With PBE, we obtain for SrTcO4 (I41/a) a volume of 15.2 A^3/atom. Calculations on Eu3Bi2Te2S4 (R-3m) with r²SCAN+rVV10 (remark: the magnetic order is undecided) yield a net spin moment of 1.91 μ_B/atom. With r2SCAN, we obtain for Rb2PdH2 (I4/mmm) a volume of 23.7 A^3/atom. Calculations on Y4AsP2 (P4/mmm) with PBE yield a D_calc of 4.52 g/cm^3, a decomposition energy (negative if stable) of 68 meV per atom, a cohesive energy (E_coh) of 5.14 eV/atom and a DOS at EF of 0.72 per eV per atom. Calculations on K2CoPdF6 (P4/mbm) with r²SCAN+U yield a D_calc of 4.16 g/cm^3 and a decomposition energy (negative if stable) of 3 meV per atom. With r2SCAN, we obtain for Cu2BeSiSe4 (I-4) a volume of 19.6 A^3/atom. With r2SCAN, we obtain for LiCrVF6 (P312) a volume of 10.6 A^3/atom. With r²SCAN0, we obtain for Cs2AgAlF6 (Fm-3m) a net spin moment of 0.00 μ_B/atom. With r2SCAN, we obtain for Tl3Bi2Mn2Br13 (P1) a largest site-resolved magnetic moment of 4.47 Bohr magnetons, a magnetisation μ0M of 0.00 T and a magnetic energy difference ΔE = E_other − EFM (lowest-energy other order) of -1 meV per magnetic atom. With PBE, we obtain for Zr7B10S2 (P-6m2) a shear modulus of 180.6 GPa and an E-modulus of 421 GPa. With r2SCAN, we obtain for La3Eu2Pb3 (P63/mcm) a D_calc of 7.85 g/cm^3, a decomposition energy (negative if stable) of 4 meV per atom, a cohesive energy (E_coh) of 3.83 eV/atom and a DOS at EF of 0.16 per eV per atom. Calculations on monoclinic sodium hexachlorozirconate with r2SCAN yield a net spin moment of 0.00 μ_B/atom. Calculations on GdPdZn (P-62m) with PBE yield a bulk modulus B of 83 GPa. Calculations on KCo2P2 (I4/mmm) with r2SCAN yield a D_calc of 4.15 g/cm^3, a decomposition energy (negative if stable) of -85 meV per atom, a cohesive energy (E_coh) of 4.00 eV/atom and a DOS at EF of 0.34 per eV per atom. With r2SCAN, we obtain for KNi5AlAs2 (P4/mmm) a D_calc of 6.02 g/cm^3, a decomposition energy (negative if stable) of -26 meV per atom, a cohesive energy (E_coh) of 4.19 eV/atom and a DOS at EF of 0.36 per eV per atom. With r²SCAN+U, we obtain for Ag2MnF6 (P-31m) (remark: the magnetic order is undecided) a largest site-resolved magnetic moment of 2.63 Bohr magnetons, a magnetisation μ0M of 0.28 T and a magnetic energy difference ΔE = E_other − EFM (lowest-energy other order) of 0.0 meV per magnetic atom. With r2SCAN, we obtain for ScNbFeSi2 (C2/m) a largest site-resolved magnetic moment of 1.25 Bohr magnetons, a magnetisation μ0M of 0.00 T, an abs(P(EF)) of 0.0 % and a magnetic energy difference ΔE = E_other − EFM (lowest-energy other order) of -22 meV per magnetic atom. With r2SCAN, we obtain for CuMg9O10 (C2/m) a theoretical Eg of 0.64 eV. Calculations on TlBrF2 (C2/m) with HSE06 yield a theoretical Eg of 2.40 eV. With PBE, we obtain for Tl2Ta4O11 (R32) (treated as non-magnetic) a volume of 13.0 A^3/atom. Calculations on Cs2PtH6 (Fm-3m) with HSE06 yield a theoretical Eg of 4.89 eV. With r2SCAN, we obtain for Cu2HfO4 (I41/a) a shear modulus of 87 GPa and an E-modulus of 230 GPa. With r2SCAN, we obtain for antiperovskite Ca3PN (Pnma) a D_calc of 2.63 g/cm^3, a decomposition energy (negative if stable) of -114 meV per atom and a cohesive energy (E_coh) of 4.13 eV/atom. Calculations on Sr2CrRuO6 (Pmma) with r²SCAN+U yield a net spin moment of 0.00 μ_B/atom.